baddeleyite-type hafnia, F–S defect pair ($\mathrm{F_{O}}$–$\mathrm{S_{O}}$), charge state 0, total spin 1/2, O sites with CN = 3 (avg. O–Hf 2.08 Å) and CN = 3 (avg. 2.08 Å), point group ≈ C1 by r2SCAN on HSE06 geometries (remark: this charge is never the stable one) -> spin population summed over all F atoms 0.04 electrons, spin population summed over all Hf atoms 0.66 electrons, spin population summed over all O atoms 0.28 electrons, spin population summed over all S atoms 0.02 electrons
gas-phase reaction AlH(CH$_{3}$)$_{2}$ + CH$_{3}$SH → AlH(CH$_{3}$S)(CH$_{3}$) + CH$_{4}$ by PW6B95-D3(BJ)//ωB97X-D3(BJ) -> heat of reaction ΔH at 298 K -117.7 kJ/mol
gas-phase electron-impact dissociative ionization e + Fe(CO)$_{4}$(PF$_{3}$) → Fe(CO)$_{4}$⁺ + PF$_{3}$ + 2e by r2SCAN-D4//ωB97X-D3(BJ) (remark: not checked against measurements; the double hybrid and the other functionals disagree; a ground state's spin is unsure) -> 0 K thermochemical threshold energy 9.52 eV
In-Ga-O in the amorphous phase (In:Ga at. ratio 1:2), O atom (bonded to 1 In and 2 Ga; 3.99 Å from the defect) at interstitial H (charge -1; as a hydroxyl; nearest metals Ga at 2.5 Å, In at 2.7 Å, Ga at 3.1 Å, In at 3.2 Å and Ga at 3.2 Å) by r²SCAN (remark: not checked against measurements; a learned potential made the glass; the structure isn't a minimum in HSE06; metals trap two of the electrons, and in HSE06 such forms are almost never as stable as charge +1; includes a lasting rearrangement of the glass; without the cell's charged background, about 0.2 eV higher per unit of positive charge; with the core hole its sign may differ) -> initial-state ΔBE(O 1s) vs. the O mean in the defect-free film 0.20 eV, initial-state ΔBE(O 1s) vs. the same atom without the defect -0.09 eV